PET-OMat-S (machine-learned potential) predicts that Sc6Te2S in C2/m has an energy of formation of -1.0 eV per atom.

PBEsol predicts that LiTlGeF₆ in F-43m has a volume of 14 Å³ per atom.

PBEsol predicts that In in I4/mmm has a lattice constant a of 3.807 Å, a lattice constant c of 3.559 Å, a density of 7.392 g/cm³ and a mean distance to the nearest neighbour of 3.227 Å. Experimentally, it has a = 3.251 Å (tetragonal, 298 K, body-centred cell) and a density of 7.3 g/cm³ (face-centred tetragonal, 293.2 K).

MACE-MPA-0 (machine-learned potential) gives elpasolite Cs₂KAlF₆ a volume of 18 Å³ per atom.

r²SCAN+rVV10 gives CrCu₇ in Fm-3m a density of states within about 0.2 eV of the Fermi level of 0.328 states/eV per atom, a spin polarisation near the Fermi level of -25.47 % and a largest spin moment on one atom of 3.536 μB.

r2SCAN gives Fe₅Al₃ in Cmmm (uniaxially strained by +1.5% along [001]) (remark: doubtful: it relaxed to a cell whose proportions differ from the given one's by over 8%) a volume of 13 Å³ per atom.

PBE0 gives LuTaO4 in Cmc21 a calculated smallest direct gap of 6.062 eV.

PBEsol predicts that AgCdAsS₄ in I-4 has an elastic Debye temperature of 194.3 K.

MS-PBEl predicts that BaNbS₃ in Pm-3m (+1.5% (001) biaxial strain) has a volume of 24 Å³ per atom.

HISS gives SrAuP in I-4m2 a shear modulus (Hill average) of 35.50 GPa, a Young's modulus (Hill average) of 91.56 GPa, an elastic constant C11 of 133.7 GPa, an elastic constant C12 of 31.97 GPa, an elastic constant C13 of 42.27 GPa and an elastic constant C33 of 156.2 GPa.

PET-OMat-S (machine-learned potential) predicts that ZnCu2Ag in P4/mmm has a volume of 14 Å³ per atom.

GFN1-xTB (tight binding) predicts that BeTe in F-43m (+1.2% uniaxial strain along [110]) has an energy relative to the unstrained cell of 1.429 meV/atom and a uniaxial stress, positive in tension of 1.776 GPa.

PET-OMat-S (machine-learned potential) predicts that CoNiB in Aem2 has a volume of 9 Å³ per atom.

PBEsol gives NaBaAgHfS4 in P-42c a volume of 25 Å³ per atom.

r²SCAN+rVV10 gives tin(II) sulfide (SnS) in Amm2 a density of states within about 0.2 eV of the Fermi level of 0.043 states/eV per atom.

DD-RSH-CAM predicts that Sc₂S₂Se in Immm (applied [001]–[100] shear of +1.5%) has a calculated band gap of 2.4 eV.